Compound & System & Method & Remark & Result \\
\hline
Zr-doped β-Ga2O3 (C2/m, 2.5% of Ga sites substituted, 9.5×10²⁰ cm⁻³) & periodic array of neutral dopants, site beside 6 O, at the undoped r2SCAN lattice, no spin-orbit coupling & r²SCAN & not checked against measurements & EF − EC 1.013 eV \\
bulk GaAs (F-43m) in which 1.56% of the arsenic sites are occupied by tellurium (impurity density 3.4×10²⁰ cm⁻³) & periodic array of neutral dopants, at the undoped r2SCAN lattice, no spin-orbit coupling & r²SCAN & not checked against measurements; the sampled k-points may miss some valleys & Fermi energy above the conduction band edge for jellium doping of the pure host to the same electron density 0.623 eV \\
beta-Ga2O3 (C2/m) containing 1.6×10²¹ fluorine atoms per cubic centimeter in place of 2.78% of its oxygen atoms & periodic array of neutral dopants, site beside 3 Ga (1 of them tetrahedral), at the undoped r2SCAN lattice, site symmetry m, no spin-orbit coupling & TASK on r2SCAN geometries & not checked against measurements; another form is close in energy, and other methods may prefer it & EF − EC 1.269 eV \\
ZnO (hexagonal, P63mc) with 6.25% I occupancy on the O site (2.6×10²¹ cm⁻³) & periodic array of neutral dopants, at the undoped r2SCAN lattice, no spin-orbit coupling & r²SCAN & not checked against measurements & Fermi energy above the conduction band edge for jellium doping of the pure host to the same electron density 1.785 eV \\
SiGe (F-43m) with P on 3.7% of the Si sites (8.7×10²⁰ cm⁻³) & ordered alloy, periodic array of neutral dopants, at the undoped r2SCAN lattice, no spin-orbit coupling & TASK on r2SCAN geometries & not checked against measurements & penetration of the Fermi level into the rigid conduction band of the undoped host filled with as many electrons 0.265 eV; density of states at EF with the host bands unperturbed and EF shifted to give the same electron concentration 5e+21 per eV per cm³ \\
In2O3 (Ia-3) with Zr on 6.25% of the In sites (1.9×10²¹ cm⁻³) & periodic array of neutral dopants, site beside 6 O, at the undoped r2SCAN lattice, site symmetry 2, no spin-orbit coupling & HSE06 on r2SCAN geometries & not checked against measurements; another form is close in energy, and other methods may prefer it & EF − EC 1.647 eV \\
ZnO (hexagonal, P63mc) with 2.78% Sc occupancy on the Zn site (1.2×10²¹ cm⁻³) & periodic array of neutral dopants, at the undoped r2SCAN lattice, no spin-orbit coupling & LAK on r2SCAN geometries & not checked against measurements & penetration of the Fermi level into the rigid conduction band of the undoped host filled with as many electrons 1.181 eV; density of states at EF with the host bands unperturbed and EF shifted to give the same electron concentration 2e+21 per eV per cm³ \\
Si (Fd-3m) with Te on 0.781% of the Si sites (3.9×10²⁰ cm⁻³) & periodic array of neutral dopants, at the undoped r2SCAN lattice, no spin-orbit coupling & r²SCAN & not checked against measurements & penetration of the Fermi level into the rigid conduction band of the undoped host filled with as many electrons 0.237 eV; density of states at EF with the host bands unperturbed and EF shifted to give the same electron concentration 6e+21 per eV per cm³ \\
ZnO (space group P63mc) with 2.08% F occupancy of the O sites (8.8×10²⁰ F atoms per cm³) & periodic array of neutral dopants, at the undoped r2SCAN lattice, no spin-orbit coupling & HSE06 on r2SCAN geometries & not checked against measurements & penetration of the Fermi level into the rigid conduction band of the undoped host filled with as many electrons 1.011 eV; density of states at EF with the host bands unperturbed and EF shifted to give the same electron concentration 1.7e+21 per eV per cm³ \\
SiGe (F-43m) with P on 1.56% of the Si sites (3.7×10²⁰ cm⁻³) & ordered alloy, periodic array of neutral dopants, at the undoped r2SCAN lattice, no spin-orbit coupling & r²SCAN & not checked against measurements & penetration of the Fermi level into the rigid conduction band of the undoped host filled with as many electrons 0.150 eV; density of states at EF with the host bands unperturbed and EF shifted to give the same electron concentration 3.7e+21 per eV per cm³ \\
Hf-doped β-Ga2O3 (C2/m, 2.5% of Ga sites substituted, 9.5×10²⁰ cm⁻³) & periodic array of neutral dopants, site beside 6 O, at the undoped r2SCAN lattice, no spin-orbit coupling & LAK on r2SCAN geometries & not checked against measurements & EF − EC 1.002 eV \\
beta-Ga2O3 (C2/m) containing 3.2×10²¹ bromine atoms per cubic centimeter in place of 5.56% of its oxygen atoms & periodic array of neutral dopants, site beside 3 Ga (1 of them tetrahedral), at the undoped r2SCAN lattice, no spin-orbit coupling & HSE06 on r2SCAN geometries & not checked against measurements; forms that distort the whole host were lower & penetration of the Fermi level into the rigid conduction band of the undoped host filled with as many electrons 1.933 eV; density of states at EF with the host bands unperturbed and EF shifted to give the same electron concentration 3.4e+21 per eV per cm³ \\
Te-doped Si (Fd-3m, 7.7×10²⁰ cm⁻³, 1.56 at.% substitutional Te) & periodic array of neutral dopants, at the undoped r2SCAN lattice, no spin-orbit coupling & r²SCAN & not checked against measurements; the band is ill-defined at some k-points & EF − EC 0.318 eV \\
bulk SiGe (F-43m) in which 3.7% of the germanium sites are occupied by bismuth (impurity density 8.7×10²⁰ cm⁻³) & ordered alloy, periodic array of neutral dopants, at the undoped r2SCAN lattice, no spin-orbit coupling & r²SCAN & not checked against measurements & Fermi energy above the conduction band edge for jellium doping of the pure host to the same electron density 0.260 eV \\
beta-Ga2O3 (C2/m) containing 1.6×10²¹ tin atoms per cubic centimeter in place of 4.17% of its gallium atoms & periodic array of neutral dopants, site beside 6 O, at the undoped r2SCAN lattice, site symmetry m, no spin-orbit coupling & LAK on r2SCAN geometries & not checked against measurements & penetration of the Fermi level into the rigid conduction band of the undoped host filled with as many electrons 1.339 eV; density of states at EF with the host bands unperturbed and EF shifted to give the same electron concentration 2.3e+21 per eV per cm³ \\
rhombohedral InGaZnO4 (R3m) with Nb substituting for 11.1% of the In (1.4×10²¹ dopants per cm³) & crystal with Ga and Zn in separate layers, periodic array of neutral dopants, at the undoped r2SCAN lattice, site symmetry m, no spin-orbit coupling & HSE06 on r2SCAN geometries & not checked against measurements; another form is close in energy, and other methods may prefer it & EF − EC 1.266 eV \\
cubic In2O3 (Ia-3) doped with 1.9×10²¹ cm⁻³ Si (6.25% of the In sites) & periodic array of neutral dopants, site beside 6 O, at the undoped r2SCAN lattice, site symmetry -3, no spin-orbit coupling & r²SCAN & not checked against measurements; another form is close in energy, and other methods may prefer it & Fermi energy above the conduction band edge for jellium doping of the pure host to the same electron density 1.702 eV \\
Ge (Fd-3m) with P on 1.56% of the Ge sites (6.8×10²⁰ cm⁻³) & periodic array of neutral dopants, at the undoped r2SCAN lattice, no spin-orbit coupling, conduction band edge taken at L & LAK on r2SCAN geometries & not checked against measurements; the sampled k-points may miss some valleys & Fermi energy above the conduction band edge for jellium doping of the pure host to the same electron density 0.374 eV \\
Si3Ge (P-4m2) with Sb on 6.25% of the Ge sites (7.5×10²⁰ cm⁻³) & ordered alloy, periodic array of neutral dopants, at the undoped r2SCAN lattice, no spin-orbit coupling & TASK on r2SCAN geometries & not checked against measurements; the sampled k-points may miss some valleys & EF − EC 0.531 eV \\
chlorine-doped 2H-MoSe2 (P63/mmc) at a doping level of 6.7×10²⁰ atoms/cm³ (2.08% Se-site substitution) & bulk layered crystal, periodic array of neutral dopants, at the undoped r2SCAN+rVV10 lattice, no spin-orbit coupling & r2SCAN on r2SCAN+rVV10 geometries & not checked against measurements; the sampled k-points may miss some valleys & Fermi energy above the conduction band edge for jellium doping of the pure host to the same electron density 0.133 eV \\
4H-SiC (P63mc) with P on 6.25% of the Si sites (3.0×10²¹ cm⁻³) & periodic array of neutral dopants, site beside 4 C (quasi-cubic), at the undoped r2SCAN lattice, site symmetry 3m, no spin-orbit coupling & r²SCAN & not checked against measurements; another form is close in energy, and other methods may prefer it; the Fermi level is uncertain & EF − EC 0.409 eV \\
4H-SiC (P63mc) doped with 7.6×10²⁰ cm⁻³ Sb (1.56% of the C sublattice) & periodic array of neutral dopants, site beside 4 Si (hexagonal), at the undoped r2SCAN lattice, site symmetry 3m, no spin-orbit coupling & TASK on r2SCAN geometries & not checked against measurements; another form is close in energy, and other methods may prefer it & penetration of the Fermi level into the rigid conduction band of the undoped host filled with as many electrons 0.336 eV; density of states at EF with the host bands unperturbed and EF shifted to give the same electron concentration 5.2e+21 per eV per cm³ \\
rhombohedral InGaZnO4 (R3m) with Si substituting for 11.1% of the Zn (1.4×10²¹ dopants per cm³) & crystal with Ga and Zn in separate layers, periodic array of neutral dopants, at the undoped r2SCAN lattice, no spin-orbit coupling & r²SCAN & not checked against measurements & penetration of the Fermi level into the rigid conduction band of the undoped host filled with as many electrons 1.875 eV; density of states at EF with the host bands unperturbed and EF shifted to give the same electron concentration 3.1e+21 per eV per cm³ \\
ZnO (hexagonal, P63mc) with 6.25% Hf occupancy on the Zn site (2.6×10²¹ cm⁻³) & periodic array of neutral dopants, at the undoped r2SCAN lattice, no spin-orbit coupling & HSE06 on r2SCAN geometries & not checked against measurements & Fermi energy above the conduction band edge for jellium doping of the pure host to the same electron density 2.627 eV \\